1. MgSiV2O8 (space group Amm2): LDA volume per atom 10.5 Å³/atom